Computed values

Crystal, Symmetry, Method, Result
tetragonal PbZnCl4, I41/amd, r²SCAN+rVV10 shifted to the HSE06 gap, long-wavelength refractive index 1.91; optical dielectric constant 3.63; n(589 nm) 1.96; optical birefringence (λ → ∞) 0.015; double refraction for 589 nm light 0.011; Abbe number 24
trigonal RaSr2Po3, P-3m1, r²SCAN shifted to the HSE06 gap+SOC, long-wavelength refractive index 2.60; optical dielectric constant 6.77; n(589 nm) 3.15; optical birefringence (λ → ∞) 0.018; double refraction for 589 nm light 0.052; direct absorption onset at α = 1 μm⁻¹ 1.65 eV